formula, space group, functional, remark, ΔHf [eV per atom]
LuGaSe2, Pm, MACE-MPA-0 (machine-learned potential), doubtful, -1.19
VNiSi, P63/mmc, SOGGA, -, -0.62